WC (P-6m2), Ir on W's site, rich limits set by the pure elements or spontaneous vacancies, ignoring other compounds
functional: RPBE on r2SCAN geometries
remark: not checked against measurements
solution energy of Ir under W-rich conditions, relative to bulk Ir: 1.87 eV
solution energy of Ir under C-rich conditions, relative to bulk Ir: 1.47 eV

amorphous-phase TiSi2O6, one triplet O2 molecule, site of lowest insertion energy in one supercell, nearest atom of the unperturbed glass 2.97 Å from its center, tightest contact O–O 2.94 Å
functional: r2SCAN+rVV10
remark: not checked against measurements; a learned potential made the glass; the search can miss sites where the gas takes an electron or reacts
incorporation energy E_inc (free-gas reference, negative means bound): -0.32 eV
zero-point correction to the dissolution energy: 0.02 eV

amorphous Y2Si2O7 with one added Co atom, total charge +1, EF halfway between the band edges, sample mean over cells with the metal at each cell's lowest-energy site
functional: HSE06 on r2SCAN geometries
remark: not checked against measurements; a learned potential made the glass
incorporation energy relative to an isolated Co atom: -2.57 eV

Ti2AlC (P6_3/mmc), point defect Ge(Ti)
functional: r2SCAN
remark: not checked against measurements
Ge impurity formation energy, referenced to bulk Ge and bulk Ti: 3.96 eV

Ti2N (P42/mnm), interstitial S, most stable site, S takes a site of N and pushes that atom out, S next to 6 Ti, host N displaced off the lattice sites, S taken from S2 gas
functional: RPBE on rescaled r2SCAN geometries
remark: not checked against measurements; the lowest interstitial has a host atom off its site, which may take a high barrier to reach; in the undisturbed crystal it would dissolve less, bind to vacancies more strongly and perhaps move faster
solution energy E_sol excluding zero-point energy: -0.29 eV
ZPE-corrected solution energy (ZPE from r2SCAN): -0.23 eV

tungsten semicarbide (P-31m), point defect La(W)
functional: PBEsol on r2SCAN geometries
remark: not checked against measurements
La impurity formation energy, referenced to bulk La and bulk W: 3.17 eV

niobium mononitride (P-6m2), point defect Fe(Nb)
functional: PBEsol on r2SCAN geometries
remark: not checked against measurements
Fe impurity formation energy, referenced to bulk Fe and bulk Nb: 2.83 eV

Ta4N5 (I4/m), C trapped at a vacancy of N, the lowest of the inequivalent N sites, C next to 5 Ta, including the vacancy's formation, C taken from diamond, removed N referred to the pure element
functional: RPBE on rescaled r2SCAN geometries
remark: not checked against measurements
solution energy E_sol excluding zero-point energy: 0.86 eV

Ni2Si (Pnma), interstitial Br, most stable site, Br taken from Br2 gas
functional: RPBE on rescaled r2SCAN geometries
remark: not checked against measurements; the whole cell distorts with the interstitial, so it may depend much on the cell's size; the small cell strains the interstitial, raising its energy
solution energy E_sol excluding zero-point energy: 7.08 eV
ZPE-corrected solution energy (ZPE from r2SCAN): 7.10 eV

amorphous Ti42Si8N50 with one added Pd atom, geometry-optimized from the largest cavities, site average
functional: RPBE on r2SCAN geometries
remark: not checked against measurements; a learned potential made the glass; an estimate, as the glass settled further at some sites; the glass settled further at some sites
solution energy with bulk palladium as the reference state: 0.10 eV

amorphous Si2N2O with one added Ca atom, total charge +2, EF halfway between the band edges, sample mean over cells with the metal at each cell's lowest-energy site
functional: HSE06 on r2SCAN geometries
remark: not checked against measurements; a learned potential made the glass; the guest binds to a flaw of the glass in some cells
incorporation energy relative to an isolated Ca atom: -3.48 eV

titanium trialuminide (I4/mmm), point defect Cr(Ti), chemical potentials bounded by the elemental phases or spontaneous vacancy formation, competing compounds not considered
functional: optB86b-vdW on r2SCAN geometries
remark: not checked against measurements
solution energy of Cr under Ti-rich conditions, relative to bulk Cr: 1.19 eV
solution energy of Cr under Al-rich conditions, relative to bulk Cr: -0.42 eV

isolated Sn atom dissolved in a-SiOC (9% C, no H), charge state q = 0, lowest-energy site per supercell, averaged over supercells
functional: r2SCAN
remark: not checked against measurements; the glass is a bond-switching model
solution energy with bulk tin as the reference state: 1.06 eV
incorporation energy relative to an isolated Sn atom: -2.07 eV

amorphous Si4O5N2 with one added Ti atom, total charge +1, EF halfway between the band edges, sample mean over cells with the metal at each cell's lowest-energy site
functional: r2SCAN+rVV10 on r2SCAN geometries
remark: not checked against measurements; a learned potential made the glass
solution energy with bulk titanium as the reference state: 0.44 eV
incorporation energy relative to an isolated Ti atom: -4.44 eV

Nb4N3 (I4/mmm), point defect In(N), lowest of the nonequivalent sites, elemental-reference or zero-vacancy-energy bounds for the rich limits, equilibrium with other compounds disregarded
functional: PBEsol on r2SCAN geometries
remark: not checked against measurements
solution energy of In under Nb-rich conditions, relative to bulk In: 7.41 eV
solution energy of In under N-rich conditions, relative to bulk In: 10.12 eV

vanadium aluminum carbide (P6_3/mmc), point defect Re(Al)
functional: optB86b-vdW on r2SCAN geometries
remark: not checked against measurements
Re impurity formation energy, referenced to bulk Re and bulk Al: 1.01 eV

IrAl (Pm-3m), point defect Re(Ir)
functional: PBEsol on r2SCAN geometries
remark: not checked against measurements; may not be converged with the cell's size
Re impurity formation energy, referenced to bulk Re and bulk Ir: 0.89 eV

HfB2 (P6/mmm), K on Hf's site
functional: PBEsol on r2SCAN geometries
remark: not checked against measurements; may not be converged with the cell's size
K impurity formation energy, referenced to bulk K and bulk Hf: 7.29 eV

RhSi (Pnma), interstitial Os
functional: RPBE on r2SCAN geometries
remark: not checked against measurements; it pushes an atom of Rh off its site
E_sol(Os) vs. bulk Os: 3.35 eV

amorphous Ti47N33O20 with one added Be atom, geometry-optimized from the largest cavities, site average
functional: r2SCAN
remark: not checked against measurements; a learned potential made the glass; the glass settled further at some sites
solution energy with bulk beryllium as the reference state: -0.19 eV

Mo3Al (Pm-3n), point defect W(Al), chemical potentials bounded by the elemental phases or spontaneous vacancy formation, competing compounds not considered
functional: RPBE on r2SCAN geometries
remark: not checked against measurements
solution energy of W under Mo-rich conditions, relative to bulk W: 0.73 eV
solution energy of W under Al-rich conditions, relative to bulk W: 1.65 eV

niobium disilicide (P6_222), point defect Os(i)
functional: RPBE on r2SCAN geometries
remark: not checked against measurements
E_sol(Os) vs. bulk Os: 2.97 eV

Al3Sc (Pm-3m), Os on Al's site
functional: r2SCAN
remark: not checked against measurements
Os impurity formation energy, referenced to bulk Os and bulk Al: -0.23 eV

titanium (P6_3/mmc), point defect Cl(i), most favorable position, Cl 6-fold coordinated by Ti, with respect to Cl in gaseous Cl2
functional: r2SCAN+rVV10 on rescaled r2SCAN geometries
remark: not checked against measurements
solution energy E_sol excluding zero-point energy: -0.84 eV
ZPE-corrected solution energy (ZPE from r2SCAN): -0.79 eV